Calculated properties

Crystal; Space group; System; Method; Result
Cs3ZnBr5; I4/mcm; Al substituting for Zn, 1 in 4; PBEsol; "cell parameter a 9.537 Å; unit cell dimension c 15.18 Å; average distance from the impurity site to the 4 nearest atoms 2.526 Å; relative change in volume per atom 1.202 %"
Cd4Zn4SeTe7; Pm; -; PBE; "cell parameter a 10.70 Å; cell length b 4.471 Å; unit cell dimension c 10.71 Å; β angle of the conventional unit cell 93.44 °"
ordered MoSe0.5Te1.5; P3m1, trigonal; Sb_Te (site 2 of 3), 16.7% Sb; rVV10; "cell parameter a 3.529 Å; unit cell dimension c 13.79 Å; average distance from the impurity site to the 3 nearest atoms 2.843 Å; relative change in volume per atom -1.551 %"
delta1-MoN; -; W_Mo, 5.56% W; PBE; "cell parameter a 2.875 Å; unit cell dimension c 2.852 Å; average distance from the impurity site to the 6 nearest atoms 2.162 Å; relative change in volume per atom 0.129 %"